Computed values

Within DFT (r2SCAN), BaCaO6Zr2 (No. 123) (on the lattice of BaSrZr2O6) is found to have an elastic stiffness coefficient c33 of 316.0 GPa, an elastic stiffness coefficient c44 of 60.98 GPa, a Voigt-Reuss-Hill Poisson ratio ν_VRH of 0.271, a v_L (polycrystal) of 7.192 km/s, a shear sound speed (polycrystalline) of 4.029 km/s and a θ_D from the mean sound velocity of 546.3 K.